DFT results

formula, space group, system, theory, remark, result
CaRhNiGe2, I-4m2, on the lattice of CaRhNiSi2, r2SCAN, -, lowest optical phonon at the zone centre (negative if imaginary) 131.9 cm⁻¹
Eu2Fe4AsP3, Amm2, -, PET-OMat-S (machine-learned potential), -, shear modulus (Hill average) 56.09 GPa; Young's modulus (Hill average) 137.0 GPa; Poisson's ratio (Hill average) 0.221; longitudinal speed of sound in a polycrystal 4.628 km/s; transverse speed of sound in a polycrystal 2.770 km/s; elastic Debye temperature 363.7 K
TiTaCoAl5, P4/mmm, -, PET-OMat-S (machine-learned potential), not the ground state, lowest optical phonon at the zone centre (negative if imaginary) 45.56 cm⁻¹
W2Se3Te, Cm, -, rVV10, doubtful: it relaxed to a cell whose proportions differ from the given one's by over 8%, volume 22.8 Å³ per atom